{"compound": "AuCu2", "space_group": "P63/mmc", "method": "LDA", "electronic density of states near the Fermi level (within about 0.4 eV) [states/eV per atom]": 0.285}
{"compound": "MgRu2B2", "space_group": "P4/mbm", "system": "point defect Pt_Ru, 1 in every 12 substituted", "method": "HSEsol", "electronic density of states near the Fermi level (within about 0.4 eV) [states/eV per atom]": 0.209}